Computed values

| formula | symmetry | system | method | remark | result | measured |
|---|---|---|---|---|---|---|
| NaCuNiO2 | Pnma | - | r2SCAN | - | maximum local spin moment 1.090 Bohr magnetons | - |
| orthorhombic SnMn₂S₄ | Cmmm, orthorhombic | +2.4% biaxial strain in the (001) plane | HSE06 | - | maximum local spin moment 4.430 Bohr magnetons | - |
| BaFe2ZrO6 | P4/mmm | - | MS2 | - | maximum local spin moment 0.860 Bohr magnetons | - |
| hexagonal TlZnGd | P6₃/mmc, hexagonal | +0.8% biaxial strain in the (0001) plane | PBEsol | - | maximum local spin moment 6.891 Bohr magnetons; mean in-plane stress σ∥ (positive = tensile) 1.098 GPa | - |
| Na3Ni2F7 | I4/mmm | - | r2SCAN | - | maximum local spin moment 1.720 Bohr magnetons | - |
| tetragonal Zn₂Ni₉Nb | P4/mmm, tetragonal | - | WC | - | maximum local spin moment 0.395 Bohr magnetons | - |
| orthorhombic NiMnCl₄ | Cmmm, orthorhombic | - | HSE06 | - | maximum local spin moment 4.528 Bohr magnetons | - |
| cubic MoNiBa₂Se₆ | Fm-3m, cubic | - | PBEsol | doubtful | maximum local spin moment 0.784 Bohr magnetons | - |
| trigonal ZnMnOS | P3m1, trigonal | -2.25% uniaxial strain along [0001] | PBE+U | - | maximum local spin moment 4.511 Bohr magnetons | - |
| CoTiF6 | Fm-3m | - | HSE06 | not the ground state | maximum local spin moment 2.698 Bohr magnetons | - |
| monoclinic CrYF₇ | P2₁, monoclinic | - | r2SCAN | - | maximum local spin moment 1.980 Bohr magnetons | - |
| RbFeF4 | P4/mmm | +1% biaxial strain in the (001) plane | r2SCAN | doubtful: the result may have an error that comes from the set-up or the analysis | maximum local spin moment 3.939 Bohr magnetons | - |
| orthorhombic Cr₃MgBa₂O₉ | Fmm2, orthorhombic | - | r2SCAN | - | maximum local spin moment 2.230 Bohr magnetons | - |
| cubic Ga₁₆Os₇Eu₆ | Fm-3m, cubic | - | PBE+U | - | maximum local spin moment 6.720 Bohr magnetons | - |
| tetragonal CoNa₅SO₂ | P4/mmm, tetragonal | -1% biaxial strain in the (001) plane | PBE0 | - | maximum local spin moment 1.942 Bohr magnetons | - |
| LiMnAlF6 | P321 | - | PBE+U | - | maximum local spin moment 4.690 Bohr magnetons | - |
| perovskite KNiF3 | Pm-3m | - | PBEsol | - | maximum local spin moment 1.539 Bohr magnetons | ordered moment 2.2 μB (perovskite, for Ni) |
| Mn2Sb2Ga2O9 | Pbam | - | PBE+U | - | maximum local spin moment 3.840 Bohr magnetons | - |
| rhombohedral Zn₅FeEu₃ | R-3, rhombohedral | - | PBE+U | - | maximum local spin moment 6.790 Bohr magnetons | - |
| cubic MoZrBa₂O₆ | Fm-3m, cubic | -3.6% uniaxial strain along [111] | PBEsol | doubtful | maximum local spin moment 0.389 Bohr magnetons | - |
| triclinic Cr₂Cu₃Li₈O₁₀ | P1, triclinic | - | r2SCAN | - | maximum local spin moment 2.840 Bohr magnetons | - |
| rhombohedral NiCdO₂ | R-3m, rhombohedral | +2.4% biaxial strain in the (0001) plane, other dimensions held | PBE+U | - | maximum local spin moment 1.737 Bohr magnetons; energy relative to the unstrained structure 13.80 meV/atom; mean in-plane stress σ∥ (positive = tensile) 7.538 GPa | - |
| D023 Pd₃Mn | I4/mmm, tetragonal | spins alternating (100) planes | PBE | - | maximum local spin moment 3.933 Bohr magnetons; energy referenced to the solution from a ferromagnetic initial guess -63.12 meV per Mn atom | Pd3Mn (tetragonal, I4/mmm): ordered moment 4.1 μB (for Mn, 77 K) |
| Na3Gd3GaAs4 | P63mc | - | PBE+U | - | maximum local spin moment 7.060 Bohr magnetons | - |
| monoclinic Co₂CaSi₄O₁₂ | C2, monoclinic | - | r2SCAN+rVV10 | doubtful: differences from other cells or methods may come from unequal k-meshes, smearings or other settings | maximum local spin moment 3.031 Bohr magnetons | - |
| Mn2In3Pb2 | Pnma | - | PBE | - | maximum local spin moment 3.570 Bohr magnetons | - |
| orthorhombic Ti₂NbHfO₈ | Cmm2, orthorhombic | +3% shear strain between [100] and [001] | HSE06 | - | maximum local spin moment 0.544 Bohr magnetons | - |
| tetragonal Mn₂OSe | P-4m2, tetragonal | -2% biaxial strain in the (001) plane | PBEsol | - | maximum local spin moment 3.192 Bohr magnetons; energy relative to the unstrained structure 4.196 meV/atom; mean in-plane stress σ∥ (positive = tensile) -2.213 GPa | - |
| tetragonal ErS₂ | P4/nmm, tetragonal | - | HSE06 | - | maximum local spin moment 2.991 Bohr magnetons | - |
| cubic CoCs₃F₆ | Fm-3m, cubic | - | WC | not the ground state | maximum local spin moment 3.112 Bohr magnetons | - |
| orthorhombic FeRuSr₄O₈ | Cmmm, orthorhombic | - | PBE+U | - | maximum local spin moment 4.250 Bohr magnetons | - |
| tetragonal TaTiPb₂O₆ | P4/mmm, tetragonal | -0.8% uniaxial strain along [110] | PBEsol | doubtful | maximum local spin moment 0.000 Bohr magnetons | - |